## Ru2Ir9Co intermetallic [P4/mmm, tetragonal], ε_biax = +1.2% in the (001) plane
DFT (PBEsol) results
cell volume per atom: 13.8 Å³ per atom